a 4-monolayer MoS2 film stacked AbA, CaC, BcB, CbC from bottom to top (stacking order: bottom → top, anions: uppercase) was studied in r²SCAN+rVV10, where its spacing between the facing atomic planes of layers 1 and 2 (from the bottom) equals 3.099 Å, its spacing between the facing atomic planes of layers 2 and 3 (from the bottom) equals 3.092 Å and its spacing between the facing atomic planes of layers 3 and 4 (from the bottom) equals 3.120 Å.
a 4-layer WSe2 slab with the stacking sequence AbA-BaB-AbA-BaB (stacking order: bottom → top, anions: uppercase) was studied in DFT (LDA) (remark: not checked against measurements), where its spacing between the facing atomic planes of layers 1 and 2 (from the bottom) equals 3.068 Å, its spacing between the facing atomic planes of layers 2 and 3 (from the bottom) equals 3.076 Å and its spacing between the facing atomic planes of layers 3 and 4 (from the bottom) equals 3.068 Å.